Computed values

Compound  Symmetry  Theory  Energy separation to the next valence band of the same spin [eV]
K2ReF6  P-3m1  r²SCAN  0.00